Computed values

[r²SCAN] CrSc23Y8O48 (P2): shear modulus = 79 GPa, Young's modulus = 207 GPa
[r²SCAN] Al2RhFe4(10-17) surface (R-3m): surface energy = 2.1 J/m²
[rev-vdW-DF2] InSiSe3 (R-3): formation energy = -0.5 eV per atom
[r²SCAN] Fe2ZrSi2(001) surface (I4/mmm): adsorption energy of whole CH4 in r2SCAN = -0.20 eV